{"compound": "magnesium zinc mercury selenide Mg2ZnHgSe4", "space_group": "Cm, monoclinic", "system": "+1% [100] uniaxial strain", "method": "DD-PBE0", "calculated band-gap energy [eV]": 1.90}
{"compound": "Cd2Zn3S2Te3", "space_group": "R3m", "system": "+2% biaxial strain in the (0001) plane", "method": "r2SCAN", "strain energy [meV per atom]": 6.068, "mean in-plane stress σ∥ (positive = tensile) [GPa]": 1.852}
{"compound": "iron thallium oxide FeTlO3", "space_group": "R-3, rhombohedral", "method": "AK13", "calculated band-gap energy [eV]": 0.00}
{"compound": "ordered MgSe0.125Te0.875", "space_group": "Fmm2, orthorhombic", "system": "(100)-plane biaxial strain: -0.75%", "method": "HSE06", "calculated minimum direct band gap [eV]": 3.167, "hole effective mass mh* harmonically averaged over directions [mₑ]": 0.460, "strain energy [meV per atom]": 0.741, "mean in-plane stress σ∥ (positive = tensile) [GPa]": -0.477}